Simulation summary

When Ni in place of one Mo atom 4.6 Å below the Mo/Si-terminated tetragonal MoSi2(110) surface is calculated with rev-vdW-DF2 (remark: this method missed its lab check on pure metals), the Ni-for-Mo replacement energy (reference states: ferromagnetic solid for Ni, elemental solid for Mo) is 2.10 eV. We ran rev-vdW-DF2 on S in place of one Mo atom 0.7 Å below the stepped Mo(321) surface (remark: this method missed its lab check on pure metals) and found that its substitutional formation energy E$_f$ (μ_S from gaseous H$_2$S minus H$_2$, μ_Mo from bulk solid Mo) is -1.56 eV and its energy change on moving the impurity to this site from an equivalent site 4.0 Å below the surface is -2.68 eV. When O substituting for one Al atom at a depth of 2.1 Å in Al/Ru-terminated RuAl(110) (O does not stay on-site when relaxed) is calculated with RPBE on rescaled rev-vdW-DF2 geometries (remark: the same calculation in rev-vdW-DF2 missed its lab check on pure metals), the substitutional formation energy E$_f$ (μ_O from gaseous H$_2$O minus H$_2$, μ_Al from bulk solid Al) is 4.88 eV and the energy change on moving the impurity to this site from an equivalent site 4.2 Å below the surface is -0.09 eV. When stepped Ir(211) with one Ir atom at a depth of 4.6 Å replaced by Si is calculated with RPBE on rescaled rev-vdW-DF2 geometries (remark: the same calculation in rev-vdW-DF2 missed its lab check on pure metals), the ΔE$_{sub}$ (Si from Si(s), Ir to Ir(s)) is -0.24 eV. When substitutional Nb at a top-layer Si site of the Si-terminated C54-TiSi$_2$(111) surface (a < b < c setting, Nb relaxes off-site) is calculated with BEEF-vdW on rescaled rev-vdW-DF2 geometries (remark: the same calculation in rev-vdW-DF2 missed its lab check on pure metals; the clean surface is partly reconstructed), the ΔE$_{sub}$ (Nb from Nb(s), Si to Si(s)) is 1.41 eV and the energy change on moving the impurity to this site from an equivalent site 4.4 Å below the surface is -0.06 eV. We ran RPBE on rescaled rev-vdW-DF2 geometries on As in place of one Si atom in the top plane of the Si-terminated MnP-type RhSi(011) surface (axes b < a < c) (remark: the same calculation in rev-vdW-DF2 missed its lab check on pure metals) and found that its formation energy of substitutional As at the Si site relative to AsH$_3$(g) − 3/2 H$_2$(g) and Si(s) is -0.37 eV and its energy change on moving the impurity to this site from an equivalent site 4.2 Å below the surface is -0.77 eV. When Ta in place of one Ru atom in the top plane of the stepped Ru(10-15) surface is calculated with r2SCAN+rVV10 on rescaled rev-vdW-DF2 geometries (remark: the same calculation in rev-vdW-DF2 missed its lab check on pure metals), the ΔE$_{sub}$ (Ta from Ta(s), Ru to Ru(s)) is -1.03 eV and the energy change on moving the impurity to this site from an equivalent site 3.9 Å below the surface is -0.09 eV. When Pt in place of one Cu atom 1.8 Å below the Cu(100) surface is calculated with RPBE on rescaled rev-vdW-DF2 geometries (remark: the same calculation in rev-vdW-DF2 missed its lab check on pure metals), the ΔE$_{sub}$ (Pt from Pt(s), Cu to Cu(s)) is -0.54 eV and the energy change on moving the impurity to this site from an equivalent site 5.4 Å below the surface is 0.06 eV. When Br substituting for one Ni atom at a depth of 4.0 Å in Ni/Si-terminated NiSi(111) (indices refer to a cell with b < a < c) is calculated with r2SCAN+rVV10 on rescaled rev-vdW-DF2 geometries (remark: the same calculation in rev-vdW-DF2 missed its lab check on pure metals; metastable, as a structure with a displaced host atom lies over 1 eV lower), the formation energy of substitutional Br on the Ni site, with μ_Br from gas-phase HBr − ½ H$_2$ and μ_Ni from ferromagnetic bulk Ni is 5.75 eV. When a single substitutional O impurity in the surface plane of Rh(110) (O does not stay on-site when relaxed) is calculated with RPBE on rescaled rev-vdW-DF2 geometries (remark: the same calculation in rev-vdW-DF2 missed its lab check on pure metals), the substitutional formation energy E$_f$ (μ_O from gaseous H$_2$O minus H$_2$, μ_Rh from bulk solid Rh) is 1.40 eV and the energy change on moving the impurity to this site from an equivalent site 5.2 Å below the surface is -2.34 eV. We ran r2SCAN+rVV10 on rescaled rev-vdW-DF2 geometries on S in place of one Al atom 2.2 Å below the Al/Ir-terminated IrAl(110) surface (remark: the same calculation in rev-vdW-DF2 missed its lab check on pure metals) and found that its substitutional formation energy E$_f$ (μ_S from gaseous H$_2$S minus H$_2$, μ_Al from bulk solid Al) is 3.91 eV and its energy change on moving the impurity to this site from an equivalent site 4.4 Å below the surface is -0.95 eV. We ran RPBE on rescaled rev-vdW-DF2 geometries on the Al_Ni defect 3.8 Å beneath the Si-terminated (111) surface of NiSi$_2$ (remark: the same calculation in rev-vdW-DF2 missed its lab check on pure metals; metastable, as a structure with a displaced host atom lies lower) and found that its ΔE for host + Al(s) → host with Al replacing one Ni + Ni(s, ferromagnetic) is 2.76 eV. We ran rev-vdW-DF2 on the B_Ta defect 3.3 Å beneath the Si-terminated (10$\bar{1}$2) surface of TaSi$_2$ (B does not stay on-site when relaxed) (remark: this method missed its lab check on pure metals; metastable, as the impurity lies lower away from the site) and found that its formation energy of substitutional B at the Ta site relative to BH$_3$(g) − 3/2 H$_2$(g) and Ta(s) is 2.67 eV. We ran r2SCAN+rVV10 on rescaled rev-vdW-DF2 geometries on a single B_Al defect in the first atomic layer of NiAl(110) (Al/Ni termination) (remark: the same calculation in rev-vdW-DF2 missed its lab check on pure metals) and found that its formation energy of substitutional B at the Al site relative to BH$_3$(g) − 3/2 H$_2$(g) and Al(s) is 1.21 eV and its energy change on moving the impurity to this site from an equivalent site 4.2 Å below the surface is -0.04 eV. We ran BEEF-vdW on rescaled rev-vdW-DF2 geometries on P in place of one N atom in the top plane of the N-terminated ε-TaN(10-11) surface (remark: the same calculation in rev-vdW-DF2 missed its lab check on pure metals) and found that its substitution energy (P taken from gaseous PH3 minus 3/2 H2, N returned to gaseous NH3 minus 3/2 H2) is -0.14 eV and its energy change on moving the impurity to this site from an equivalent site 4.8 Å below the surface is -3.01 eV. We ran RPBE on rescaled rev-vdW-DF2 geometries on a single S_Al defect in the first atomic layer of RhAl(110) (Al/Rh termination) (S does not stay on-site when relaxed) (remark: the same calculation in rev-vdW-DF2 missed its lab check on pure metals) and found that its substitutional formation energy E$_f$ (μ_S from gaseous H$_2$S minus H$_2$, μ_Al from bulk solid Al) is 1.29 eV and its energy change on moving the impurity to this site from an equivalent site 4.3 Å below the surface is -2.93 eV. When Cu in place of one Co atom in the top plane of the Co/Si-terminated CoSi2(110) surface is calculated with RPBE on rescaled rev-vdW-DF2 geometries (remark: the same calculation in rev-vdW-DF2 missed its lab check on pure metals), the ΔE for host + Cu(s) → host with Cu replacing one Co + Co(s, ferromagnetic) is 0.65 eV and the energy change on moving the impurity to this site from an equivalent site 3.8 Å below the surface is -0.76 eV. When one Br atom filling a monovacancy 4.6 Å beneath the W(100) surface is calculated with RPBE on rescaled rev-vdW-DF2 geometries (remark: the same calculation in rev-vdW-DF2 missed its lab check on pure metals; run without spin, though it may be magnetic), the formation energy of substitutional Br on the W site relative to HBr(g) − 1/2 H$_2$(g) and W(s) is 5.96 eV. When In-substituted Al$_3$Ti(110) (Al-terminated, one Al → In, site depth 5.4 Å) is calculated with BEEF-vdW on rescaled rev-vdW-DF2 geometries (remark: the same calculation in rev-vdW-DF2 missed its lab check on pure metals), the formation energy of substitutional In at the Al site relative to InH$_3$(g) − 3/2 H$_2$(g) and Al(s) is -1.07 eV. When one B-for-Si substitution 0.5 Å deep in tetragonal WSi$_2$(112) with Si termination is calculated with RPBE on rescaled rev-vdW-DF2 geometries (remark: the same calculation in rev-vdW-DF2 missed its lab check on pure metals), the formation energy of substitutional B at the Si site relative to BH$_3$(g) − 3/2 H$_2$(g) and Si(s) is -0.07 eV and the energy change on moving the impurity to this site from an equivalent site 4.4 Å below the surface is -0.92 eV. When Ga in place of one Mo atom 4.1 Å below the Si-terminated Mo3Si(110) surface is calculated with r2SCAN+rVV10 on rescaled rev-vdW-DF2 geometries (remark: the same calculation in rev-vdW-DF2 missed its lab check on pure metals), the formation energy of substitutional Ga at the Mo site relative to GaH$_3$(g) − 3/2 H$_2$(g) and Mo(s) is -0.03 eV. When the S_Ta defect 1.3 Å beneath the Al-terminated (110) surface of Al$_3$Ta (S does not stay on-site when relaxed) is calculated with BEEF-vdW on rescaled rev-vdW-DF2 geometries (remark: the same calculation in rev-vdW-DF2 missed its lab check on pure metals; metastable, as the impurity lies over 1 eV lower away from the site), the substitutional formation energy E$_f$ (μ_S from gaseous H$_2$S minus H$_2$, μ_Ta from bulk solid Ta) is 1.77 eV and the energy change on moving the impurity to this site from an equivalent site 4.0 Å below the surface is 0.14 eV.